Computed values

post-perovskite CaIrO3; RPBE; spin magnetic moment μ_S on the iridium atom: 0.38 μ_B
HoIr (Pm-3m, #221); rev-vdW-DF2 (remark: 4f moments left out); spin magnetic moment μ_S on the iridium atom: 0.00 μ_B
IrO2 (P42/mnm); AM05; spin magnetic moment μ_S on the iridium atom: 0.00 μ_B
CsCl-type YIr; PBE; spin magnetic moment μ_S on the iridium atom: 0.00 μ_B
ZrIr (Pm-3m, #221); HSE06+D3; spin magnetic moment μ_S on the iridium atom: 0.34 μ_B